DFT results

| compound | space group | case | method | remark | result |
|---|---|---|---|---|---|
| cadmium metatantalate (CdTa2O6) | C2/m, #12 | - | GGA-PBEsol | - | effective mass of electrons 0.88 m0 |
| In3Al2As5 | R3m | (11-20) surface, 6.3 Å film | GGA-PBEsol | - | specific surface energy 0.6 J m⁻² |
| Sb4Se3Te3 | P-1, #2 | neutral Te_Sb (next to 4 Se and 2 Te), pure-element reservoirs, 30-atom supercell | r²SCAN | doubtful: it includes the strain energy of another functional's geometry | E_form 1.0 eV |
| strontium zirconium titanium oxide Sr2ZrTiO6 | I4/m, #87 | (100)-oriented surface, 8.3 Å thick | rigid-ion Morse (force field) | - | specific surface energy 1.7 J m⁻² |
| HfPtSSe3 | Cm | - | r²SCAN | - | effective mass of electrons 0.47 m0 |
| rutile hafnium oxide(100) surface | - | 4.8 Å thick | GGA-PBE | doubtful: it includes the strain energy of another functional's geometry | specific surface energy 1.2 J m⁻² |
| Ni3Bi4 | C2/m | - | GGA-PBEsol | - | electronic DOS in a window of about ±0.2 eV centered on the Fermi energy 0.465 states/eV per atom |
| hafnium titanate (HfTiO4) | P21212, #18 | (010)-oriented surface, 5.1 Å thick | HSEsol | - | IP 7.9 eV |
| cesium potassium tantalum chloride Cs3KTa2Cl12 | P-4m2, #115 | - | GGA-PBE | doubtful: the average over energy may be far from the value at the Fermi level itself, and can even change the other way | electronic DOS in a window of about ±0.4 eV centered on the Fermi energy 0.559 states/eV per atom |
| Ni-Pt compound NiPt | P-6m2, #187 | - | GGA-PBEsol | doubtful | mean carrier speed at the Fermi energy 2.447 10⁵ m/s |
| indium gallium aluminum nitride In2GaAl3N6 | P3m1, #156 | S_N (site 4 of 6), 1 out of 18 | GGA-PBE | - | substitutional energy 1.5 eV |
| matlockite-type BaFCl(100) surface | - | 11.1 Å thick | HSE06@PBE | - | IP 7.2 eV |